Calculated properties

| compound | symmetry | case | functional | remark | result |
|---|---|---|---|---|---|
| monoclinic CuSn2O3 | P2_1/c, no. 14 | - | r²SCAN+rVV10 | - | volume 13.7 Å³ per atom |
| triclinic Cu3Nb2N3S | P1, no. 1 | - | r²SCAN+rVV10 | - | volume 11.9 Å³ per atom |
| MgBeH4 | Pnma | - | hybrid DFT (HSE06) | - | calculated least direct gap 5.36 eV |
| tetragonal GeRuO4 | P-42_1m, no. 113 | - | DFT (r2SCAN) | - | net moment 0.00 μB per atom |
| monoclinic SnIrO4 | P2/c, no. 13 | - | r²SCAN+rVV10 | - | net moment 0.00 μB per atom |
| orthorhombic IrV2O7 | Cmmm, no. 65 | - | r²SCAN+rVV10 | the magnetic order is undecided | net moment 0.03 μB per atom |
| tetragonal Hg2AuInTe4 | I-42m, no. 121 | (001) face | r²SCAN+rVV10 | - | surface energy 0.24 J/m² |
| hexagonal V3Co3GaGe2 | P-62m, no. 189 | (10-11) face | DFT (r2SCAN) | - | surface energy 1.99 J/m² |
| Y3AlSb4 | P2/m | - | r²SCAN+rVV10 | - | net moment 0.00 μB per atom |
| orthorhombic In2IrO5 | Pnma, no. 62 | - | DFT (r2SCAN) | - | net moment 0.00 μB per atom |
| hexagonal Sc2W3N6 | P6_3/mmc, no. 194 | - | DFT (r2SCAN) | - | net moment 0.00 μB per atom |
| tetragonal Cd3MnFe4Ga4S16 | P-42m, no. 111 | - | DFT (r2SCAN) | - | volume 22.1 Å³ per atom |
| orthorhombic ZnCr2ZrSe6 | Pmc2_1, no. 26 | - | PET-OMat, harmonic, on a structure that the potential relaxed and DFT didn't | - | lowest optical phonon at Γ (negative if imaginary) by a learned potential 23 cm⁻¹; highest phonon at Γ without the LO shift by a learned potential 283 cm⁻¹; lowest phonon among the waves that double the cell (negative if imaginary) by a learned potential 11 cm⁻¹; most imaginary phonon (negative, or 0 if there is none) by a learned potential 0 cm⁻¹; top of the phonon spectrum by a learned potential 283 cm⁻¹; mean phonon frequency by a learned potential 158 cm⁻¹ |
| rhombohedral Sb2Se2S | R-3m, no. 166 | - | r²SCAN+D4 | - | energy of formation -0.27 eV per atom |
| Mo9Ge | P-1 | - | DFT (r2SCAN) | - | density 10.05 g/cm³; energy above competing phases 67 meV/atom; cohesive energy 5.45 eV/atom; states at Fermi level 0.52 per eV per atom |
| MgNi2Bi | P3 | - | r²SCAN+rVV10 | - | energy of formation -0.10 eV per atom |